Ca2PtAs2, (001) slab, with a thickness of about 10 Å, orientation given in the ordered crystal's own axes / r²SCAN / average DOS within approximately ±0.2 eV of the Fermi level: 0.509 states/eV per atom